{"formula": "RbF", "case": "isolated sheet, keeping the CsF lattice", "xc": "HSE", "CBM depth below vacuum [eV]": 0.9}